DFT results

formula; symmetry; functional; result; experimental value
(0001)-oriented hcp Mg surface; -; r2SCAN+rVV10; work function Φ 3.88 eV; work function 3.86 eV (hcp, (0001) face)
Ta₃WSi₄As₄; No. 99; DFT (LDA); "modulus of rigidity (G) 121 GPa; Young modulus 299 GPa"; -
Ag₂CrO₂; No. 164; DFT-r2SCAN; heat of formation -1.33 eV per atom; -
MgAl2Si10O24; P1; a fit to the RPA's screening (on r2SCAN's bands); inverse screening length 1.25 Å⁻¹; -
Li₂BaSrSb₂; No. 164; the study of doping limits (r2SCAN, against HSE06's band edges); CBM energy minus n-type Fermi-level pinning energy -0.44 eV; -
NaSi₂N₃; No. 36; DFT-r2SCAN; incompressibility 200 GPa; -
AgAu₂ScGa₂O₆; No. 12; G0W0 from r2SCAN (with r2SCAN's spin-orbit coupling added); "calculated spin-orbit-corrected G0W0 minimum direct gap 2.18 eV; calculated difference between the direct and fundamental band gaps (G0W0+SOC) 0.00 eV"; -
BiIn2O3F3; P21/c; r2SCAN+rVV10; "modulus of rigidity (G) 43 GPa; Young modulus 115 GPa"; -